B3LYP-D4/C-PCM with 12 explicit outer waters gives [Si(C2H4NO2)(OH)5]²⁻(aq) (octahedral, singlet, ligand bound by 1 amine N; ligand, in any protonation state: glycinate) a mean bond length from Si to the ligand's amine N of 2.092 Å, a mean bond length from Si to hydroxide of 1.770 Å, a number of hydrogen bonds donated to the outer waters of 1 and a number of hydrogen bonds accepted from the outer waters of 9.
HSE06-D3(BJ)//r2SCAN+rVV10 gives bis(cyclopentadienyl)dimethylhafnium adsorbed on a full inhibitor layer of butanethiol (bound by BuSH + OH* → C4H9S* + H2O; 3.3 per nm²) on non-crystalline HfO2 with 6.7 surface OH groups per square nanometer (slab cell with a surface area of 1.19 nm²) (remark: not checked against measurements; one patch of a glass that a learned potential made) a molecular adsorption energy (negative if bound) of -0.75 eV.
r²SCAN predicts that Pd incorporated on the Si sublattice (Pd_Si) in 4H-carborundum in P6_3mc, no. 186 (energetically preferred configuration in each charge state) (remark: not checked against measurements) has a lowest principal value of the elastic dipole (positive if it expands the crystal) (charge +1, Fermi level at the valence band top) of 6.6 eV, a middle principal value of the elastic dipole (positive if it expands the crystal) (charge +1, Fermi level at the valence band top) of 6.6 eV and a highest principal value of the elastic dipole (positive if it expands the crystal) (charge +1, Fermi level at the valence band top) of 11.1 eV.
HSE06 predicts that a Ni–S defect pair (Ni_i–S_Si) in diamond cubic elemental silicon (total magnetic moment 0 μB for q = 0 and 1 μB for q = -1, metastable configuration at q = 0) (remark: it has rearranged away from the named sites; such energies were too low in their lab check) has a vertical emission energy if radiative (electron capture at charge 0) of 0.29 eV, a vertical photoionization energy (electron release from charge -1) of 0.51 eV, a vertical emission energy if radiative (hole capture at charge -1) of 0.63 eV and a vertical photoionization energy (hole release from charge 0) of 0.85 eV.